At the r²SCAN+rVV10 level, Hg2TeBr3 in No. 14 shows an electron mass within layers of 0.75 m_e, an electron density of states mass of 1.9 m_e, an effective density of conduction states at 300 K of 6.4e+19 per cm³, a distance to the next conduction band of 0.00 eV, a hole mass of 2.1 m_e and a hole mass within layers of 2.8 m_e. According to r²SCAN, GaAg2Sr in No. 62 has an absorption of a small sphere in water (400 to 700 nm) of 18 μm²/μm³ and an absorption of a small sphere in water (700 to 1350 nm) of 4.8 μm²/μm³. According to r²SCAN, In2AgMg2 in No. 38 has a states at the Fermi level per eV per atom of its element (Ag 4d) of 0.043, a states at the Fermi level per eV per atom of its element (In 5s) of 0.10 and a states at the Fermi level per eV per atom of its element (In 5p) of 0.48. According to r²SCAN, Pd5Mg2Si in No. 55 has an interband ε2 (3 eV) of 9.4 and an interband ε2 (5 eV) of 5.7. At the r²SCAN+rVV10 level, InBiS2 in No. 166 shows an absorption of a small sphere in water (400 to 700 nm) of 19 μm²/μm³ and an absorption of a small sphere in water (700 to 1350 nm) of 16 μm²/μm³. According to r²SCAN, Li4Sc3TaS8 in R-3m has a states at Fermi level with spin-orbit coupling of 0.27 per eV per atom and a cohesive energy with spin-orbit coupling of 4.88 eV/atom. According to r²SCAN, VGe in No. 63 has an elastic constant (C44) of 51.7 GPa, an elastic constant (C55) of 128 GPa and an elastic constant (C66) of 113 GPa. At the r²SCAN level, RhNaRb2H6 in No. 164 shows an electron mass (in the ab plane) of 1.0 m_e and an electron mass (along c) of 1.1 m_e.